DFT results

Calculations on tetragonal RbAg(CN)2 (space group I4/mcm) with r²SCAN yield a density of 3.02 g/cm³, an energy above competing phases of 293 meV/atom and a cohesive energy of 4.69 eV/atom. With r²SCAN, we obtain for Be2SiON2 (space group I-4m2) a density of 3.18 g/cm³, an energy above competing phases of 31 meV/atom and a cohesive energy of 6.01 eV/atom. Calculations on tetragonal lithium zinc aluminum telluride LiZn2AlTe4 (space group I-42m) with HSE06 yield a theoretical band gap of 2.62 eV. Calculations on Ta3WRe4 (space group Im-3m) with PBE yield a net moment of 0.00 μB per atom. Calculations on rhombohedral AgBiP2S6 (space group R3) with r2SCAN+rVV10 yield an energy of formation of -0.35 eV per atom. Calculations on monoclinic Na2(OH)Br (space group P2_1/m) with PBE yield a net moment of 0.00 μB per atom. With LDA, we obtain for the lithium fluoride LiF (compare: elements) a theoretical band gap in LDA of 9.70 eV. When it is measured, the band gap is 13.7 eV (rock salt, mostly low-temperature values). Calculations on cubic lithium gallium oxide LiGaO2 (space group Fd-3m) with r²SCAN yield a bulk modulus of 151 GPa. With PBEsol, we obtain for monoclinic Li3Pd4In4 intermetallic (space group Pm) a rise of pressure for each kelvin at fixed volume and 300 K by PBEsol of 4.05 MPa/K. With r²SCAN, we obtain for NaAgS (space group Cmcm) an electronic permittivity by r2SCAN of 5.51. Calculations on trigonal Pt2InAl2 intermetallic (space group P-3m1) with r²SCAN yield a theoretical band gap of 0.00 eV. With the learned potential PET-OMATPES, at its own relaxed structure and not DFT's, we obtain for tetragonal yttrium iron nitride YFe4N4 (space group I4/m) a volume in a learned potential, at its own relaxed structure of 10.61 Å³ per atom, a formation energy in a learned potential, at its own relaxed structures of -0.394 eV per atom and an energy above rivals in a learned potential, at its own relaxed structures of 88 meV per atom. Calculations on cubic Li2ZnAl intermetallic (space group F-43m) with PBE yield a density of 2.94 g/cm³, an energy above competing phases of -31 meV/atom, a cohesive energy of 2.17 eV/atom and a states at Fermi level of 0.24 per eV per atom. With HSEsol, we obtain for tetragonal ordered Sr0.8Ca0.2O (space group I4/m) a volume of 16.0 Å³ per atom. With PBE, we obtain for hexagonal K2SeO3 (space group P6_3) a volume of 19.9 Å³ per atom. Calculations on monoclinic KNb3O4F2 (space group C2) (nonmagnetic calculation) with r²SCAN yield an energy of formation of -2.67 eV per atom. Calculations on CaV2O5 (space group Pmmn) with r²SCAN yield a bulk modulus of 80 GPa. With r2SCAN+U, we obtain for KLi2CrF6 (space group P-31m) a volume of 14.4 Å³ per atom. With r²SCAN, we obtain for Nb2V4ZnAl (space group R-3m) a volume of 15.4 Å³ per atom. Calculations on tetragonal chromium oxide CrO (space group P4_2/mmc) (transition: Néel) with r2SCAN linear response, Monte Carlo yield a Néel temperature by linear response of 367 K. Calculations on tetragonal radium mercury tungsten oxide Ra2HgWO6 (space group I4/m) with r2SCANh yield a volume of 15.5 Å³ per atom. Calculations on K6TiTe4 (space group P63mc) with r²SCAN yield an energy of formation of -1.14 eV per atom. With PBE, we obtain for K6AsI3 (space group P-31c) a theoretical least direct gap of 0.31 eV. With r2SCAN+rVV10, we obtain for trigonal Eu2IF3 (space group P-3m1) a density of 6.97 g/cm³, an energy above competing phases of 23 meV/atom and a cohesive energy of 5.07 eV/atom. With HSE06, we obtain for GeSi2H (space group P-3m1) a theoretical band gap of 1.20 eV. Calculations on monoclinic strontium cobalt gallium oxide Sr2CoGaO5 (space group Cc) with r2SCAN+U yield a volume of 13.4 Å³ per atom. Calculations on monoclinic lutetium cobalt silicide Lu2Co3Si5 (space group C2/c) with r²SCAN (remark: the magnetic order is undecided) yield a net moment of 0.00 μB per atom. With r2SCAN+rVV10, we obtain for monoclinic SbAsO4 (space group P2_1/m) a bulk modulus of 38 GPa. With r²SCAN, we obtain for δ-Ni2Al3 (space group P-3m1) a shear modulus of 100 GPa and a Young's modulus of 245 GPa. Experimentally, it has a Young's modulus of 224 GPa. With r2SCAN+rVV10, we obtain for orthorhombic rubidium nickel selenide Rb2Ni3Se4 (space group Fmmm) a density of 5.10 g/cm³, an energy above competing phases of -47 meV/atom and a cohesive energy of 3.77 eV/atom. Calculations on Cs3Au3Sb2 (space group I-43m) with HSE06 yield a theoretical band gap of 0.84 eV. With PBE, we obtain for rhombohedral magnesium titanium hydride MgTi10H8 (space group R-3m) an energy of formation of -0.25 eV per atom.